Compound	Space group	Case	Method	Result
PdLi₂H₄	I4/mmm, tetragonal	-	DFT (PBE)	volume per atom 9.5 A^3/atom
ordered Hf₀.₅Zr₀.₅O₂	I4₁/a, tetragonal	neutral v_Hf, 24-atom cell, from the pure elements	PET-OMat-S (machine-learned potential)	defect formation enthalpy ΔHf 16.27 eV